crystal; symmetry; case; functional; remark; result
GaAlN2; P3m1; -; rev-vdW-DF2; -; atomic volume 11.2 A^3/atom
Si5GeN8; Pm; under biaxial strain of +4.5% in the (001) plane, other dimensions fixed; HSE06@PBE; -; calculated lowest direct bandgap 4.731 eV
AgAuSSe; R3m; -; LDA; -; ΔE_f 0.11 eV atom⁻¹
Cd4Al6O12S; I-43m; -; SevenNet-l3i5+D3(BJ) (machine-learned potential); -; "longitudinal sound speed in the polycrystalline material 6.027 km/s; v_t (polycrystal) 2.840 km/s; θ_D from elastic constants 383.6 K"
BaIn4Si3; P4/mmm; +1.6% uniaxial strain along [100]; revPBE; -; "DOS within ~0.2 eV of E_F 0.470 states/eV per atom; energy difference ΔE with respect to the unstrained lattice 0.326 meV/atom; uniaxial tensile stress (negative in compression) 0.161 GPa"
AlTiCN; P4/mmm; on the lattice of VTiCN; PW91; -; DOS within ~0.2 eV of E_F 0.058 states/eV per atom
VTa; R-3m; -; LDA; doubtful: it relaxed to a cell whose proportions differ from the given one's by over 8%; ΔE_f 0.36 eV atom⁻¹
Al2PAs; R3m; +1% biaxial strain parallel to (0001); PET-OMat-S (machine-learned potential); -; "energy difference ΔE with respect to the unstrained lattice 2.291 meV/atom; average in-plane normal stress (+ tensile, − compressive) 1.617 GPa"
bct indium; -; -; PBE; -; relative energy vs. the R-3m polymorph -9.56 meV/atom
WC-type MoN; P-6m2; -1.5% biaxial strain in the (0001) plane; PBEsol; without LO-TO splitting; highest optical phonon frequency at Γ 532 cm⁻¹
GeSi2N4; P21/m; -1% biaxial strain in the (001) plane; LDA; -; "a-axis length 7.614 Å; b lattice parameter 2.917 Å; unit-cell edge length c 7.749 Å; volumetric mass density 4.086 g/cm3; mean nearest-neighbour (NN) spacing 1.733 Å; shortest Si–neighbor distance in the first coordination shell 1.716 Å"
CaNiSi2O6; C2/c; -1% uniaxial strain along [001]; PBE+U; -; largest local spin magnetic moment μ_spin 1.760 μ_B